DFT results

Calculations on H₈N₂ClF [F4̄3m] (at 2.5 GPa) with PET-MAD-S 1.6+D3(BJ) (machine-learned potential) yield a volume of 7.1 Å³/atom.
Calculations on Ru₅NiSi₆ [C2/m] with r²SCAN yield a computed E_gap of 0.00 eV.